{"formula": "non-crystalline Ga2O3", "case": "O atom (bonded to 3 Ga; 1.76 Å from the defect) at interstitial H (charge -1; as a hydroxyl; nearest metals Ga at 2.4 Å, Ga at 2.4 Å, Ga at 2.5 Å, Ga at 2.8 Å and Ga at 3.2 Å)", "xc": "LAK on r2SCAN geometries", "remark": "such values missed their lab check; a learned potential made the glass; metals trap two of the electrons, and in HSE06 such forms are almost never as stable as charge +1; includes a lasting rearrangement of the glass", "oxygen-17 quadrupolar coupling C_Q [MHz]": -4.32}
{"formula": "amorphous In-Zn-O with In:Zn = 1:2", "case": "O atom (neighbours Zn at 1.92 Å (which has 4 O), Zn at 1.95 Å (4 O), In at 2.09 Å (6 O); 3.96 Å from the defect) at an O vacancy (charge 0; the missing O was bonded to 2 In and 2 Zn; nearest metals In at 1.5 Å, Zn at 1.9 Å, In at 2.6 Å, Zn at 3.0 Å and Zn at 3.0 Å)", "xc": "HSE06 on r2SCAN geometries", "remark": "such values missed their lab check; a learned potential made the glass", "oxygen-17 quadrupolar coupling C_Q [MHz]": 5.71, "asymmetry parameter η of the electric field gradient tensor": 0.73}
{"formula": "a-InGaZnO (In:Ga:Zn = 2:2:1)", "case": "O atom (bonded to 1 In and 2 Ga at 1.86 to 2.16 Å), quenched structure 4, no defects", "xc": "r2SCAN with semicore states", "remark": "such values missed their lab check; a learned potential made the glass", "oxygen-17 quadrupolar coupling C_Q [MHz]": 4.93}
{"formula": "non-crystalline InGaZnO4", "case": "O atom (bonded to 1 In and 2 Ga; 3.39 Å from the defect) at an O vacancy holding two H (charge +2; as one H on metal and a hydroxyl; the missing O was bonded to 3 In and 1 Zn; nearest metals Zn at 1.7 Å, In at 2.2 Å, In at 2.3 Å, In at 2.5 Å and Zn at 3.0 Å)", "xc": "r²SCAN", "remark": "such values missed their lab check; a learned potential made the glass", "oxygen-17 quadrupolar coupling C_Q [MHz]": 4.62, "asymmetry parameter η of the electric field gradient tensor": 0.51}
{"formula": "amorphous In-Ga-O with In:Ga = 1:2", "case": "O atom (bonded to 1 In and 3 Ga at 1.86 to 2.28 Å), quenched structure 1, no defects", "xc": "LAK on r2SCAN geometries", "remark": "such values missed their lab check; a learned potential made the glass", "oxygen-17 quadrupolar coupling C_Q [MHz]": -3.58}
{"formula": "a-InGaZnO (In:Ga:Zn = 4:1:1)", "case": "O atom (bonded to 4 In; 3.15 Å from the defect) at an O vacancy holding one H (charge -1; as H on metal; the missing O was bonded to 4 In; nearest metals In at 1.8 Å, In at 2.0 Å, In at 2.6 Å, In at 2.8 Å and In at 3.4 Å)", "xc": "r²SCAN", "remark": "such values missed their lab check; a learned potential made the glass; it may ionize in a larger cell; metals trap two of the electrons, and in HSE06 such forms are almost never as stable as charge +1", "oxygen-17 quadrupolar coupling C_Q [MHz]": 2.40, "asymmetry parameter η of the electric field gradient tensor": 0.30}
{"formula": "a-InGaZnO (In:Ga:Zn = 1:1:2)", "case": "O atom (of a hydroxyl; neighbours Zn at 2.01 Å (which has 4 O), Zn at 2.08 Å (5 O), In at 2.36 Å (6 O); H at 0.970 Å; 0.97 Å from the defect) at interstitial H (charge +1; as a hydroxyl; nearest metals Zn at 2.4 Å, Zn at 2.6 Å, Zn at 2.9 Å, In at 2.9 Å and In at 3.4 Å)", "xc": "r²SCAN", "remark": "such values missed their lab check; a learned potential made the glass", "oxygen-17 quadrupolar coupling C_Q [MHz]": -6.76, "asymmetry parameter η of the electric field gradient tensor": 0.22}
{"formula": "amorphous In-Zn oxide (In:Zn = 5:1)", "case": "O atom (bonded to 4 In; 3.98 Å from the defect) at an O vacancy (charge 0; the missing O was bonded to 3 In; nearest metals In at 1.9 Å, In at 2.5 Å, In at 2.5 Å, In at 3.1 Å and In at 3.3 Å)", "xc": "LAK on r2SCAN geometries", "remark": "such values missed their lab check; a learned potential made the glass; it may ionize in a larger cell", "oxygen-17 quadrupolar coupling C_Q [MHz]": -1.39}
{"formula": "a-InGaZnO (In:Ga:Zn = 4:2:3)", "case": "O atom (bonded to 3 In; 2.90 Å from the defect) at an O vacancy (charge +2; the missing O was bonded to 1 In, 1 Ga and 1 Zn; nearest metals Zn at 2.2 Å, In at 2.2 Å, Ga at 2.3 Å, Zn at 3.3 Å and In at 3.4 Å)", "xc": "LAK on r2SCAN geometries", "remark": "such values missed their lab check; a learned potential made the glass; the sign means little, as η is near 1", "oxygen-17 quadrupolar coupling C_Q [MHz]": 4.54}
{"formula": "amorphous Ga-Zn oxide (Ga:Zn = 1:5)", "case": "O atom (bonded to 1 Ga and 2 Zn; 3.98 Å from the defect) at interstitial H (charge +1; as a hydroxyl; nearest metals Zn at 2.6 Å, Zn at 2.7 Å, Zn at 2.8 Å, Zn at 3.0 Å and Zn at 3.0 Å)", "xc": "LAK on r2SCAN geometries", "remark": "such values missed their lab check; a learned potential made the glass; includes a lasting rearrangement of the glass", "oxygen-17 quadrupolar coupling C_Q [MHz]": 4.28}
{"formula": "amorphous In-Zn-O with In:Zn = 1:3", "case": "O atom (bonded to 1 In and 3 Zn; 3.19 Å from the defect) at an O vacancy holding two H (charge +2; as one H on metal and a hydroxyl; the missing O was bonded to 1 In and 3 Zn; nearest metals Zn at 1.9 Å, Zn at 1.9 Å, In at 2.4 Å, Zn at 2.5 Å and Zn at 3.0 Å)", "xc": "LAK on r2SCAN geometries", "remark": "such values missed their lab check; a learned potential made the glass", "oxygen-17 quadrupolar coupling C_Q [MHz]": 1.56}
{"formula": "a-InGaZnO (In:Ga:Zn = 5:1:3)", "case": "O atom (bonded to 3 In and 1 Zn; to 3 In without the defect; 3.86 Å from the defect) at interstitial H (charge -1; as a hydroxyl; nearest metals Zn at 2.4 Å, Zn at 2.4 Å, In at 2.7 Å, In at 2.7 Å and Ga at 2.7 Å)", "xc": "HSE06 on r2SCAN geometries", "remark": "such values missed their lab check; a learned potential made the glass; it may ionize in a larger cell; metals trap two of the electrons, and in HSE06 such forms are almost never as stable as charge +1", "oxygen-17 quadrupolar coupling C_Q [MHz]": 2.36}
{"formula": "amorphous Ga-Zn-O with Ga:Zn = 5:1", "case": "O atom (bonded to 2 Ga and 1 Zn at 1.86 to 1.92 Å), quenched structure 2, no defects", "xc": "r²SCAN", "remark": "such values missed their lab check; a learned potential made the glass", "oxygen-17 quadrupolar coupling C_Q [MHz]": 4.85, "asymmetry parameter η of the electric field gradient tensor": 0.44}
{"formula": "a-InGaZnO (In:Ga:Zn = 2:1:1)", "case": "O atom (bonded to 2 In and 1 Ga; 3.74 Å from the defect) at interstitial H (charge -1; as H on metal; nearest metals Ga at 1.9 Å, In at 2.0 Å, Zn at 2.5 Å, In at 3.0 Å and In at 3.1 Å)", "xc": "r²SCAN", "remark": "such values missed their lab check; a learned potential made the glass; usually not the lowest form at this charge", "oxygen-17 quadrupolar coupling C_Q [MHz]": 4.17, "asymmetry parameter η of the electric field gradient tensor": 0.50}
{"formula": "amorphous In-Zn oxide (In:Zn = 1:1)", "case": "O atom (bonded to 1 In and 3 Zn at 1.92 to 2.16 Å), defect-free, quenched sample 1", "xc": "r²SCAN", "remark": "such values missed their lab check; a learned potential made the glass", "oxygen-17 quadrupolar coupling C_Q [MHz]": 2.36, "asymmetry parameter η of the electric field gradient tensor": 0.46}
{"formula": "a-InGaZnO (In:Ga:Zn = 3:1:2)", "case": "O atom (bonded to 4 In; 3.65 Å from the defect) at an O vacancy (charge +2; the missing O was bonded to 1 In, 2 Ga and 1 Zn; nearest metals Zn at 2.0 Å, In at 2.1 Å, Ga at 2.2 Å, Ga at 2.3 Å and In at 3.7 Å)", "xc": "LAK on r2SCAN geometries", "remark": "such values missed their lab check; a learned potential made the glass; includes a lasting rearrangement of the glass", "oxygen-17 quadrupolar coupling C_Q [MHz]": -2.79}
{"formula": "a-InGaZnO (In:Ga:Zn = 10:1:1)", "case": "O atom (bonded to 2 In, 1 Ga and 1 Zn at 1.90 to 2.27 Å), quenched structure 3, no defects", "xc": "r²SCAN", "remark": "such values missed their lab check; a learned potential made the glass", "oxygen-17 quadrupolar coupling C_Q [MHz]": -3.05, "asymmetry parameter η of the electric field gradient tensor": 0.43}
{"formula": "amorphous In-Ga-O with In:Ga = 3:1", "case": "O atom (bonded to 4 In; 2.55 Å from the defect) at an O vacancy holding one H (charge +1; as H on metal; the missing O was bonded to 4 In; nearest metals In at 2.0 Å, In at 2.4 Å, In at 2.5 Å, In at 2.6 Å and In at 3.2 Å)", "xc": "r²SCAN", "remark": "such values missed their lab check; a learned potential made the glass", "oxygen-17 quadrupolar coupling C_Q [MHz]": 3.54, "asymmetry parameter η of the electric field gradient tensor": 0.39}
{"formula": "a-InGaZnO (In:Ga:Zn = 1:3:6)", "case": "O atom (bonded to 2 In and 2 Zn; 3.69 Å from the defect) at interstitial H (charge -1; as H on metal; nearest metals Zn at 1.6 Å, Zn at 1.6 Å, In at 2.7 Å, Zn at 3.1 Å and Zn at 3.2 Å)", "xc": "HSE06 on r2SCAN geometries", "remark": "such values missed their lab check; a learned potential made the glass; usually not the lowest form at this charge; includes a lasting rearrangement of the glass", "oxygen-17 quadrupolar coupling C_Q [MHz]": -3.53}
{"formula": "a-InGaZnO (In:Ga:Zn = 5:1:6)", "case": "O atom (bonded to 1 In and 3 Zn; 3.25 Å from the defect) at an O vacancy (charge +2; the missing O was bonded to 2 In and 2 Zn; nearest metals In at 2.5 Å, Zn at 2.6 Å, Zn at 2.6 Å, Zn at 2.6 Å and In at 2.7 Å)", "xc": "LAK on r2SCAN geometries", "remark": "such values missed their lab check; a learned potential made the glass", "oxygen-17 quadrupolar coupling C_Q [MHz]": 3.20}
{"formula": "amorphous In-Ga-Zn oxide (In:Ga:Zn = 1:3:2)", "case": "O atom (bonded to 1 Ga and 2 Zn at 1.84 to 1.94 Å), defect-free, quenched sample 2", "xc": "HSE06 on r2SCAN geometries", "remark": "such values missed their lab check; a learned potential made the glass", "oxygen-17 quadrupolar coupling C_Q [MHz]": 3.99}
{"formula": "non-crystalline In2O3", "case": "O atom (bonded to 4 In at 2.09 to 2.29 Å), quenched structure 4, no defects", "xc": "HSE06 on r2SCAN geometries", "remark": "such values missed their lab check; a learned potential made the glass", "oxygen-17 quadrupolar coupling C_Q [MHz]": 1.62}
{"formula": "amorphous In-Zn-O with In:Zn = 1:5", "case": "O atom (bonded to 1 In and 3 Zn at 1.96 to 2.23 Å) (the lower in coupling of 2 such), quenched structure 2, no defects", "xc": "r2SCAN with semicore states", "remark": "such values missed their lab check; a learned potential made the glass", "oxygen-17 quadrupolar coupling C_Q [MHz]": -2.99}
{"formula": "amorphous Ga-Zn-O with Ga:Zn = 1:1", "case": "O atom (bonded to 2 Ga and 2 Zn; to 2 Ga and 1 Zn without the defect; 2.44 Å from the defect) at an O vacancy holding two H (charge 0; as two H on metals; the missing O was bonded to 2 Ga and 1 Zn; nearest metals Ga at 1.8 Å, Zn at 1.9 Å, Ga at 2.2 Å, Zn at 3.2 Å and Ga at 3.2 Å)", "xc": "r²SCAN", "remark": "such values missed their lab check; a learned potential made the glass", "oxygen-17 quadrupolar coupling C_Q [MHz]": 2.10, "asymmetry parameter η of the electric field gradient tensor": 0.13}